At the r²SCAN level, Ra4SnBi (space group P4/mmm) shows a formation energy from the elements of -0.72 eV atom⁻¹.

At the r²SCAN+rVV10 level, triclinic C$_{22}$H$_{3}$ (space group P$\bar{1}$, No. 2) (nonmagnetic calculation) shows a formation energy from the elements of 0.00 eV atom⁻¹.

At the r²SCAN level, rhombohedral YRh(BO$_{3}$)$_{2}$ (space group R32, No. 155) shows a formation energy from the elements of -2.53 eV atom⁻¹.

At the r²SCAN level, hexagonal HfSe (space group P$\bar{6}$m2, No. 187) shows a formation energy from the elements of -1.33 eV atom⁻¹.

According to r²SCAN+rVV10, monoclinic KVO$_{3}$ (space group C2/c, No. 15) has a formation energy from the elements of -2.53 eV atom⁻¹. Measurements on KVO3 (orthorhombic, Pbcm) find a formation enthalpy of -1170 kJ/mol, or -2.425 eV/atom.

According to rev-vdW-DF2, rhombohedral Pt$_{2}$Se$_{3}$ (space group R$\bar{3}$m, No. 166) has a formation energy from the elements of -0.35 eV atom⁻¹.

According to r²SCAN+rVV10, trigonal NaLi$_{2}$YP$_{2}$ (space group P$\bar{3}$m1, No. 164) has a formation energy from the elements of -1.08 eV atom⁻¹.

At the r²SCAN+D4 level, trigonal ScTe$_{2}$ (space group P$\bar{3}$m1, No. 164) shows a formation energy from the elements of -1.04 eV atom⁻¹.

At the r²SCAN level, monoclinic Sc$_{2}$InS$_{4}$ (space group C2/m, No. 12) shows a formation energy from the elements of -1.74 eV atom⁻¹.

According to r²SCAN, BaYAlTiO6 (space group Cm) has a formation energy from the elements of -3.44 eV atom⁻¹.

According to r²SCAN+U, HoCuO3 (space group Pnma) has a formation energy from the elements of -2.29 eV atom⁻¹.

At the r²SCAN level, tetragonal Li$_{8}$Mg$_{4}$Hg$_{3}$ZnP$_{8}$ (space group P$\bar{4}$, No. 81) shows a formation energy from the elements of -0.66 eV atom⁻¹.